First-principles data

r²SCAN+rVV10 gives EtNH2 adsorbed on α-cristobalite SiO2(101) with 4.9 single silanols per nm² (molecular adsorption, coverage 0.61 nm⁻²) a distortion energy of the surface on adsorption of 0.42 eV, an adsorbate contribution to the deformation energy of 0.01 eV, an interaction energy of the deformed adsorbate and surface of -1.35 eV and an E$_{c}$^nl contribution to E$_{ads}$ of -0.19 eV.